Computed values

r²SCAN on r²SCAN+rVV10 geometries run on α-cristobalite SiO2(101) with 4.9 single silanols per nm², O atom (in Cl2HfO; bonded to Hf; accepting an H bond from O) of the adsorbed product of the step O-HfCl3* + O → O-HfOCl2* + Cl (earlier: HfCl4 binds at O-H and loses Cl as HCl), coverage 0.61 per nm² (remark: the product may have lower forms) finished: atoms-in-molecules (AIM) charge on O in the ground state = -0.74 e, local spin moment m_s(O) in the ground state = 0.69 Bohr magnetons
r²SCAN on r²SCAN+rVV10 geometries run on am-HfO₂ with a surface OH concentration of 6.7 per nm², surface O atom (bonded to H and 2 Hf; donating an H bond to O; 2.6 Å below the surface's top heavy atom) (remark: one small patch, and a learned potential made the glass) finished: atoms-in-molecules (AIM) charge on O in the ground state = -1.34 e, Bader charge of O with the core hole (hole charge included) = -0.81 e